DFT results

At the harmonic transition-state theory on optB88-vdW//rev-vdW-DF2 level, CHCCHCHCCH* + O* → CHCCHCHCC* + OH* on Mo(111) (remark: the same calculation in rev-vdW-DF2 missed its lab check on barriers) shows a base-10 logarithm of the per-site forward rate constant in s⁻¹ at 200 °C and unit coverages of -0.1, a base-10 logarithm of the per-site forward rate constant in s⁻¹ at 300 °C and unit coverages of 2.2, a base-10 logarithm of the per-site forward rate constant in s⁻¹ at 400 °C and unit coverages of 3.9 and a common logarithm of the rate constant of the back reaction in s⁻¹ per site, at 300 °C and unit coverages of 4.8.
At the harmonic transition-state theory on rev-vdW-DF2 level, the reaction CH2C(O)CHCO* → CHC(O)CHCO* + H* on Ru(10-11) (remark: this method missed its lab check on barriers) shows a log10 of the forward rate constant in s⁻¹ at 200 °C of 5.7, a log10 of the forward rate constant in s⁻¹ at 300 °C of 7.0, a log10 of the forward rate constant in s⁻¹ at 400 °C of 8.0 and a common logarithm of the rate constant of the back reaction in s⁻¹ per site, at 300 °C and unit coverages of 6.7.